Compound & Space group & Functional & Result \\
\hline
Lu(OH)$_{2}$Br & P2$_{1}$/m & HSE06 & theoretical E$_{g}$ (1L) 4.63 eV \\
AlSe & P63mc & HSE06 & theoretical E$_{g}$ (1L) 2.68 eV \\
WS$_{2}$ & P$\bar{6}$m2 & HSE06 & theoretical E$_{g}$ (1L) 2.33 eV \\
NiTeO4 & P2/m & r2SCAN+U+rVV10 & theoretical E$_{g}$ (1L) 2.07 eV; theoretical single-layer band gap including spin-orbit interaction 2.07 eV \\
LiAu$_{2}$Br$_{5}$ & P1 & HSE06 & theoretical E$_{g}$ (1L) 2.06 eV \\
V$_{3}$Cl$_{8}$ & C2/m & HSE06 & theoretical E$_{g}$ (1L) 1.07 eV \\
MoS$_{2}$ & P$\bar{6}$m2 & HSE06 & theoretical E$_{g}$ (1L) 2.15 eV \\
Ag2Ti2P2S11 & Pnma & HSE06 & theoretical E$_{g}$ (1L) 1.68 eV \\
GaBr & C2/m & HSE06 & theoretical E$_{g}$ (1L) 1.46 eV \\
Th$_{2}$H$_{2}$TeSe$_{2}$ & R$\bar{3}$m & HSE06 & theoretical E$_{g}$ (1L) 3.19 eV \\
ZrTiSe$_{4}$ & P2/m & HSE06 & theoretical E$_{g}$ (1L) 0.56 eV \\
ScAlSe3 & Ama2 & r2SCAN+rVV10 & theoretical E$_{g}$ (1L) 1.85 eV \\
AgNb$_{2}$PS$_{10}$ & C2/c & HSE06 & theoretical E$_{g}$ (1L) 2.26 eV \\
TaSe2 & P63/mmc & HSE06 & theoretical E$_{g}$ (1L) 0.66 eV \\
TlSrTeBr & R3m & r2SCAN+rVV10 & theoretical E$_{g}$ (1L) 2.90 eV; theoretical E$_{g}$,dir (monolayer) 2.94 eV \\
Mn(AsF$_{6}$)$_{2}$ & P$\bar{1}$ & HSE06 & theoretical E$_{g}$ (1L) 5.59 eV \\